HISS run on N on O's site near the interface of SiO2 on Si(001), Si side of interface 2, 0.3 Å in, site bound to 2 Si (remark: one site in one model; the same calculation in HSE06 missed its lab check) finished: transition level above valence band of Si (0/-1) = 0.46 eV
TASK run on O vacancy near the Si4O5N2-on-Si(001) interface after H addition to the defect, 0.6 Å from interface 2 on the Si side (remark: one site in one model; a nearby site is lower; a lower state of another sort isn't counted; the same calculation in HSE06 missed its lab check) finished: transition level above valence band of Si (+1/0) = 0.27 eV
HISS run on O vacancy with 2 N in place of 2 O beside it near the interface of Al2O3 on Si(001), 0.2 Å into the amorphous Al2O3 from interface 1, the upper (001) face of silicon against Al2O3 (remark: one site in one model; a metastable level in HSE06; its rebonding leaves an atom further out short of a bond; its depth differs with its charge; the same calculation in HSE06 missed its lab check) finished: transition level above valence band of Si (+1/0) = 0.71 eV, transition level above valence band of Si (0/-1) = 0.58 eV
DFT-HSE06 run on Si vacancy containing added H near the interface of HfSiO4 with the (001) face of Si, 3.1 Å below the upper HfSiO4/Si(001) interface (interface 1), in the Si (remark: one site in one model; includes a wider rearrangement of the stack; this method missed its lab check) finished: transition level above valence band of Si (0/-1) = 0.75 eV
DFT-HSE06 run on Si vacancy containing added H near the interface of Si2N2O with the (001) face of Si, 3.5 Å from interface 1 on the Si side (remark: one site in one model; this method missed its lab check) finished: transition level above valence band of Si (-1/-2) = 1.11 eV
DFT-HSE06 run on O vacancy with added H near the interface of Hf0.5Zr0.5O2/SiO2 on Si(001), interface 2, first SiO2/Hf0.5Zr0.5O2 contact, 0.1 Å inside a-Hf0.5Zr0.5O2 (remark: one site in one model; the passivant doesn't stay bonded at the defect; includes a wider rearrangement of the stack; its depth differs with its charge; this method missed its lab check) finished: transition level above valence band of Si (+3/+1) = 0.76 eV
DFT-r2SCAN run on Hf on Si's site near the interface of HfO2 on Si(001), 1.3 Å into the Si from interface 2, the lower (001) face of Si against HfO2, at a site bonded to 4 Si (remark: one site in one model; a metastable level in HSE06; includes a wider rearrangement of the stack; not converged with the cell's size; its depth differs with its charge) finished: transition level above valence band of Si (+2/+1) = 0.74 eV